First-principles data

NdCuGa3 (I4mm)
functional: DFT (r2SCAN)
heat of formation: -0.6 eV per atom

Mn2Y2Ge2C (C2/m)
functional: DFT (r2SCAN)
resistivity–mean free path product along the worst axis: 131 ×10⁻¹⁶ Ω m²